Calculated properties

A pair made of La substituting for Hf and a vacancy on the O sublattice (LaHf–VO) in hafnon (HfSiO₄) (charge 0, spin 1/2, about Cs symmetry, nucleus: Si with 3 O at 1.61 to 1.62 Å, with the most spin) was studied in DD-PBE0 on HSE06 geometries (remark: this charge is never the stable one; the isotropic part lacks core polarization), where its Fermi-contact hyperfine coupling a for silicon-29 equals -545 MHz and its axial spin-dipolar term b of the ²⁹Si A-tensor (A∥ = a_iso + 2b) equals -44.0 MHz.